DFT results

compound, symmetry, case, method, remark, result
Cd7ZnSeTe7, No. 160, -1% equibiaxial strain in (0001), DFT-r2SCAN, -, "energy relative to the unstrained cell 1.804 meV/atom; mean in-plane stress, positive in tension -0.760 GPa"
Y4Zn4AlPb, P4/m, -1.6% biaxial strain in the (100) plane, PET-MAD-S 1.6 (machine-learned potential), -, "energy relative to the unstrained cell 4.519 meV/atom; mean in-plane stress, positive in tension -2.136 GPa"
ZrMo3S8, Imm2, +2% biaxial strain in the (010) plane, rev-vdW-DF2, -, "energy relative to the unstrained cell 10.31 meV/atom; mean in-plane stress, positive in tension 4.412 GPa"
CoGe2 (cobalt digermanide), No. 64, -1% axial strain in the [100] direction, CHGNet 0.3.0 (machine-learned potential), -, "energy relative to the unstrained cell 0.482 meV/atom; uniaxial stress, positive in tension -0.922 GPa"
YPd5Al4, No. 123, +0.75% axial strain in the [100] direction, r2SCAN+SOC, "doubtful: the k-mesh, or the interpolation on it, may be too coarse", "energy relative to the unstrained cell 0.339 meV/atom; uniaxial stress, positive in tension 0.851 GPa"
In3Ga5Se5S3, P3m1, "+1.5% biaxial strain in the (0001) plane, other dimensions held", PET-OMat-S+D3(BJ) (machine-learned potential), -, "energy relative to the unstrained cell 3.752 meV/atom; mean in-plane stress, positive in tension 1.548 GPa"
Zr3Ge4, No. 63, +1% equibiaxial strain in (100), PET-MAD-S 1.6 (machine-learned potential), -, "energy relative to the unstrained cell 2.308 meV/atom; mean in-plane stress, positive in tension 1.968 GPa"
UCo2Ge2, No. 139, +1.6% equibiaxial strain in (001), SevenNet-l3i5 (machine-learned potential), -, "energy relative to the unstrained cell 3.647 meV/atom; mean in-plane stress, positive in tension 2.340 GPa"
YGe2, No. 141, +2% biaxial (001) strain at constant perpendicular cell length, PET-OMat-S (machine-learned potential), -, "energy relative to the unstrained cell 8.571 meV/atom; mean in-plane stress, positive in tension 3.012 GPa"
ZrPd2NiSi4, No. 6, +2.25% biaxial (100) strain at constant perpendicular cell length, MACE-MPA-0 (machine-learned potential), -, "energy relative to the unstrained cell 12.86 meV/atom; mean in-plane stress, positive in tension 5.907 GPa"
Pb3CdTe4, No. 166, +2.4% biaxial (0001) strain at constant perpendicular cell length, PET-MAD-S 1.6 (machine-learned potential), -, "energy relative to the unstrained cell 10.16 meV/atom; mean in-plane stress, positive in tension 1.941 GPa"
TiMnCrO6, No. 149, under +3.6% shear between [0001] and [1-100], SevenNet-l3i5 (machine-learned potential), "not the ground state; doubtful: the cells may differ in a second way, such as a distortion that only some of them made, so their differences needn't come from the stated change", energy relative to the unstrained cell 2.634 meV/atom; shear stress 2.784 GPa
PbCdSTe, No. 160, +1.5% equibiaxial strain in (0001), MACE-MPA-0 (machine-learned potential), -, "energy relative to the unstrained cell 2.495 meV/atom; mean in-plane stress, positive in tension 0.949 GPa"
GdBi2O4Cl, P4/mmm, -2% biaxial strain in the (001) plane, MACE-MPA-0 (machine-learned potential), -, "energy relative to the unstrained cell 9.562 meV/atom; mean in-plane stress, positive in tension -4.440 GPa"
MgCdSeTe, No. 160, -2% equibiaxial strain in (10-10), DFT-r2SCAN, -, "energy relative to the unstrained cell 5.386 meV/atom; mean in-plane stress, positive in tension -1.343 GPa"
UPdSb2, No. 129, +3% biaxial (001) strain at constant perpendicular cell length, SevenNet-l3i5 (machine-learned potential), -, "energy relative to the unstrained cell 23.04 meV/atom; mean in-plane stress, positive in tension 5.020 GPa"
SrAg2SnS4, No. 23, -2.4% axial strain in the [010] direction, PET-OMAD-S+D3(BJ) (machine-learned potential), -, "energy relative to the unstrained cell 1.516 meV/atom; uniaxial stress, positive in tension -0.932 GPa"
stannite CZGeSe, -, -1% equibiaxial strain in (100), SCAN, -, "energy relative to the unstrained cell 1.302 meV/atom; mean in-plane stress, positive in tension -0.843 GPa"
wurtzite zinc monoselenide, -, "under uniaxial strain of -2.25% in the [1-100] direction, other dimensions fixed", Stillinger-Weber (force field), -, "energy relative to the unstrained cell 3.614 meV/atom; uniaxial stress, positive in tension -2.311 GPa"
La4AgS7, No. 12, +2.4% equibiaxial strain in (010), PET-OMat-S (machine-learned potential), -, "energy relative to the unstrained cell 7.898 meV/atom; mean in-plane stress, positive in tension 2.003 GPa"
Ga4NP3, No. 156, +1% axial strain in the [1-100] direction, DFT-r2SCAN, -, "energy relative to the unstrained cell 0.641 meV/atom; uniaxial stress, positive in tension 1.248 GPa"
AgCuAu3Sn3, P3m1, -1.5% biaxial strain in the (10-10) plane, DFT-PBEsol, doubtful, energy relative to the unstrained cell 2.383 meV/atom
CrRh5, No. 123, -2.4% axial strain in the [100] direction, PET-OMat-S (machine-learned potential), -, "energy relative to the unstrained cell 10.47 meV/atom; uniaxial stress, positive in tension -10.56 GPa"
chalcopyrite cadmium tin diarsenide, -, +1% axial strain in the [100] direction, MACE-MPA-0 (machine-learned potential), -, "energy relative to the unstrained cell 0.237 meV/atom; uniaxial stress, positive in tension 0.260 GPa"
TiSn2S3Se3, No. 146, "under uniaxial strain of +2% in the [11-20] direction, other dimensions fixed", PET-OMat-S+D3(BJ) (machine-learned potential), -, "energy relative to the unstrained cell 2.954 meV/atom; uniaxial stress, positive in tension 2.002 GPa"
NpSi2 (neptunium disilicide), No. 15, +1.5% equibiaxial strain in (001), MACE-MPA-0 (machine-learned potential), -, "energy relative to the unstrained cell 4.187 meV/atom; mean in-plane stress, positive in tension 2.376 GPa"
C10H10O2S2, C2/c, +0.75% biaxial strain in the (010) plane, rVV10, -, "energy relative to the unstrained cell 0.120 meV/atom; mean in-plane stress, positive in tension 0.228 GPa"
KAgPtF6, No. 149, +2% equibiaxial strain in (0001), OFR2, -, "energy relative to the unstrained cell 2.880 meV/atom; mean in-plane stress, positive in tension 1.225 GPa"
TiTaCo, Fmmm, +3% biaxial strain in the (010) plane, EAM (force field), -, "energy relative to the unstrained cell 17.18 meV/atom; mean in-plane stress, positive in tension 5.673 GPa"
MgCu4P2, No. 166, -1% axial strain in the [11-20] direction, SevenNet-0 (machine-learned potential), -, "energy relative to the unstrained cell 0.042 meV/atom; uniaxial stress, positive in tension 0.019 GPa"
CdGa4Sb4S, No. 160, "under uniaxial strain of +2.4% in the [11-20] direction, other dimensions fixed", DFT-r2SCAN, -, "energy relative to the unstrained cell 4.697 meV/atom; uniaxial stress, positive in tension 2.302 GPa"
Zn3CdHgSeTe4, No. 6, -3% axial strain in the [010] direction, SevenNet-l3i5 (machine-learned potential), -, "energy relative to the unstrained cell 3.637 meV/atom; uniaxial stress, positive in tension -1.244 GPa"